First-principles data

[r2SCAN+rVV10] ZnEt2 adsorbed on graphite(0001), coverage 0.77 per nm², intact: shortest nonbonded distance from adsorbate Zn to surface C = 3.45 Å